- gas-phase dissociative electron attachment e⁻ + RuMeF2 → RuF2 + CH3⁻: r2SCAN-D4//ωB97X-D3(BJ) (remark: not checked against measurements) thermochemical threshold energy at 0 K 2.19 eV
- gas-phase addition reaction of WOCl₄ with SiH₂Cl₂ giving W(SiH₂ClO)Cl₅: r2SCAN-D4//ωB97X-D3(BJ) (remark: not checked against measurements) reaction enthalpy at 298 K -11.8 kJ/mol
- a-InGaZnO (In:Ga:Zn = 1:1:4), Ga atom (bonded to 4 O at 1.85 to 1.90 Å), defect-free, quenched sample 2: HSE06 on r2SCAN geometries (remark: such values missed their lab check; a learned potential made the glass) quadrupole coupling C_Q of ⁷¹Ga 21.4 MHz
- an extra Mo atom in amorphous GeO2, mean over cells' lowest sites: HSE06 on r2SCAN geometries (remark: not checked against measurements; a learned potential made the glass) transition level above valence band (+3/+2) 2.10 eV, transition level above valence band (+2/+1) 2.61 eV, transition level above valence band (+1/0) 3.81 eV
- the aqueous cleavage of the Si-Si bond of SiH(OH)-SiH2 in the ring SiH(OH)(SiH2)4 (a cluster model of amorphous silicon) by water, 3 further explicit waters, in pure water, an alternative to the lowest path found, associative path: LC-ωPBE-D3(BJ)/SMD//B3LYP-D4 (remark: this method missed its lab check) Gibbs energy barrier at 25 °C (largest rise from the reactants or any minimum reached first) 100.8 kJ/mol
- a-InGaZnO (In:Ga:Zn = 10:1:1), O atom (of a hydroxyl; neighbours Zn at 2.12 Å (which has 4 O), In at 2.19 Å (5 O), In at 2.20 Å (6 O); H at 0.982 Å; 0.98 Å from the defect) at interstitial H (charge +1; as a hydroxyl; nearest metals In at 2.5 Å, In at 2.6 Å, Zn at 2.8 Å, In at 3.1 Å and Ga at 3.3 Å): r2SCAN ΔSCF (remark: a learned potential made the glass; without the cell's charged background, about 0.2 eV higher per unit of positive charge) core-level O 1s binding-energy shift (relative to its element's mean in the defect-free film) 2.22 eV
- pair of neutral Ge and Pb atoms in vacuum, lowest electronic state found, classical scattering by the repulsive part of the potential, by centre-of-mass energy: scalar-relativistic PBE0 (remark: not checked against measurements) momentum-transfer cross section (at 100 eV) 4.88 Å², momentum-transfer cross section (at 300 eV) 3.20 Å², momentum-transfer cross section (at 1000 eV) 1.84 Å², momentum-transfer cross section (at 3000 eV) 1.01 Å²
- gas-phase ion-pair formation e⁻ + C6H5I → Ph⁺ + I⁻ + e⁻, parent molecule: iodobenzene: PBE0-D3(BJ)//ωB97X-D3(BJ) (remark: not checked against measurements) thermochemical threshold energy at 0 K 8.13 eV